DFT results

When Hf on Al's site next to Zn on Al's site in wurtzite AlN (space group P63mc) (charge +1, spin 1/2, about Cs symmetry, nucleus: N with 4 Al at 1.89 to 1.90 Å, 2.92 Å from the atom with the most spin) is calculated with r2SCAN on HSE06 geometries, the quadrupole coupling eQVzz/h of ¹⁴N is 0.35 MHz and the net spin on the atom (in its Voronoi cell) is 0.053 electrons.